DFT results

Li2SnSe3·7H2O (P-1, #2) by r2SCAN → non-SOC r2SCAN band gap 2.39 eV
BaSeCl (Immm, #71) by r2SCAN+rVV10 → n(Ba 5p) per atom summed over filled states 6.0, band center ε_5p − E_VBM of occupied Ba states -12.44 eV, n(Se 4p) per atom summed over filled states 4.8, band center ε_4p − E_VBM of occupied Se states -1.88 eV, n(Cl 3p) per atom summed over filled states 5.8, band center ε_3p − E_VBM of occupied Cl states -3.42 eV
Zr6P2N (C2/m, #12) by r2SCAN → n(Zr 4d) per atom summed over filled states 3.0, normalized first moment of the occupied Zr 4d projected density of states about EF -2.04 eV, n(P 3p) per atom summed over filled states 3.7, normalized first moment of the occupied P 3p projected density of states about EF -4.06 eV, n(N 2p) per atom summed over filled states 4.1, normalized first moment of the occupied N 2p projected density of states about EF -4.86 eV
BaCaPtGa (Amm2, #38) by r2SCAN → V/N 30.1 A^3/atom